Calculated properties

Calculations on fluorine incorporated on the oxygen sublattice in Ba(ClO3)2·H2O (C2/c) (Wyckoff position 4e at (0, 0.8, 0.25)) with r2SCAN with HSE06 band edges (remark: further charges may be stable) yield a no. of unpaired e⁻ (charge +1) of 0.00, a no. of unpaired e⁻ (charge 0) of 1 and a no. of unpaired e⁻ (charge -1) of 0.00. With r2SCAN+rVV10 with HSE06 band edges, we obtain for oxygen incorporated on the arsenic sublattice in As3Ge2Si (C2/m) (Wyck. 4i, x/a = 0.34, y/b = 0, z/c = 0.33) a no. of unpaired e⁻ (charge +1) of 0.00, a no. of unpaired e⁻ (charge 0) of 1 and a no. of unpaired e⁻ (charge -1) of 0.00. With r2SCAN with HSE06 band edges, we obtain for titanium incorporated on the niobium sublattice in B-Nb2O5 (remark: further charges may be stable) a no. of unpaired e⁻ (charge +3) of 0.00, a no. of unpaired e⁻ (charge +2) of 1 and a no. of unpaired e⁻ (charge -1) of 0.00. With r2SCAN with HSE06 band edges, we obtain for chromium incorporated on the aluminum sublattice in Al4GeO8 (C2/m) (Wyck. 4i, x/a = 0.46, y/b = 0, z/c = 0.29) a no. of unpaired e⁻ (charge +3) of 0.00, a no. of unpaired e⁻ (charge +2) of 1, a no. of unpaired e⁻ (charge +1) of 2, a no. of unpaired e⁻ (charge 0) of 3 and a no. of unpaired e⁻ (charge -1) of 4. With r2SCAN with HSE06 band edges, we obtain for carbon incorporated on the oxygen sublattice in MgN5O2P3Sr (P21/c) (Wyckoff position 4e at (0.21, 0.09, 0.13)) a no. of unpaired e⁻ (charge +2) of 0.00, a no. of unpaired e⁻ (charge +1) of 1, a no. of unpaired e⁻ (charge 0) of 0.00, a no. of unpaired e⁻ (charge -1) of 1 and a no. of unpaired e⁻ (charge -2) of 0.00. Calculations on nitrogen incorporated on the oxygen sublattice in Fr2O12W3Zr (C2) (Wyckoff position 4c at (0.13, 0.69, 0.69)) with r2SCAN with HSE06 band edges yield a no. of unpaired e⁻ (charge +3) of 0.00, a no. of unpaired e⁻ (charge +2) of 1, a no. of unpaired e⁻ (charge +1) of 0.00 and a no. of unpaired e⁻ (charge -1) of 0.00. Calculations on indium incorporated on the tin sublattice in S3SnZr (Pnma) with r2SCAN+rVV10 with HSE06 band edges yield a no. of unpaired e⁻ (charge +1) of 0.00, a no. of unpaired e⁻ (charge 0) of 1 and a no. of unpaired e⁻ (charge -1) of 0.00. Calculations on europium incorporated on the calcium sublattice in sarabauite (CaO10S6Sb10) with r2SCAN with HSE06 band edges (remark: The perfect crystal gains by a distortion that a defect or a carrier set off in another calculation, so it is probably unstable at 0 K, and these numbers are for the undistorted form) yield a no. of unpaired e⁻ (charge +1) of 6, a no. of unpaired e⁻ (charge 0) of 7 and a no. of unpaired e⁻ (charge -1) of 8. Calculations on Co on Sr's site in SrAu2O4 (I41/a) with r2SCAN with HSE06 band edges yield a no. of unpaired e⁻ (charge +1) of 4 and a no. of unpaired e⁻ (charge 0) of 3. With r2SCAN+rVV10 with HSE06 band edges, we obtain for gallium incorporated on the germanium sublattice in Ge2SSe (Pmc21) (site 2b, x/a = 0.5, y/b = 0.36, z/c = 0.25) a no. of unpaired e⁻ (charge +1) of 0.00, a no. of unpaired e⁻ (charge 0) of 1 and a no. of unpaired e⁻ (charge -1) of 0.00. With r2SCAN with HSE06 band edges, we obtain for Sn on P's site in BeSnP2 (I-42d) a no. of unpaired e⁻ (charge +1) of 0.00, a no. of unpaired e⁻ (charge 0) of 1 and a no. of unpaired e⁻ (charge -1) of 0.00. Calculations on nitrogen incorporated on the oxygen sublattice in calcium ferrite-type Al2MgO4 (Pnma) (Wyckoff position 4c at (0.3, 0.25, 0.83)) with r2SCAN with HSE06 band edges yield a no. of unpaired e⁻ (charge +1) of 2, a no. of unpaired e⁻ (charge 0) of 1 and a no. of unpaired e⁻ (charge -1) of 0.00. With r2SCAN with HSE06 band edges, we obtain for Mn vacancy in 2-MnP4 (P-1) (remark: further charges may be stable) a no. of unpaired e⁻ (charge -1) of 0.00 and a no. of unpaired e⁻ (charge -2) of 1. Calculations on a lithium monovacancy in gamma-BLiO2 with r2SCAN with HSE06 band edges yield a no. of unpaired e⁻ (charge +2) of 1, a no. of unpaired e⁻ (charge +1) of 0.00, a no. of unpaired e⁻ (charge 0) of 1 and a no. of unpaired e⁻ (charge -1) of 0.00. Calculations on F on O's site in Mg2V2O7 (P-1) (site 2i at 0.13 0.46 0.79) with r2SCAN with HSE06 band edges yield a no. of unpaired e⁻ (charge +1) of 0.00, a no. of unpaired e⁻ (charge 0) of 1 and a no. of unpaired e⁻ (charge -1) of 0.00. Calculations on chlorine incorporated on the sulfur sublattice in Pt2RbS3 (R-3m) with r2SCAN with HSE06 band edges yield a no. of unpaired e⁻ (charge +1) of 0.00, a no. of unpaired e⁻ (charge 0) of 1 and a no. of unpaired e⁻ (charge -1) of 0.00.